At the r²SCAN level, ZnAu₆Cu₂ (No. 12) shows a states at the Fermi level of 0.24 per eV per atom.
At the r²SCAN level, PtRu₅Y₆ (No. 71) shows a states at the Fermi level of 0.50 per eV per atom.
According to r²SCAN, Ti₃MnCu₂Se₈ (No. 166) has a states at the Fermi level of 0.28 per eV per atom.
According to r²SCAN, La2RhSn3 (Cm) has a states at the Fermi level of 0.75 per eV per atom.
According to r²SCAN, ZrAl2B6 (P6/mmm) has a states at the Fermi level of 0.16 per eV per atom.
According to r²SCAN, SnGaV₆ (No. 38) has a states at the Fermi level of 0.72 per eV per atom.
According to r²SCAN, Ga₇Cu₂Sc₃ (No. 166) has a states at the Fermi level of 0.31 per eV per atom.
At the r²SCAN level, Rh₂CoW (No. 38) shows a states at the Fermi level of 0.48 per eV per atom.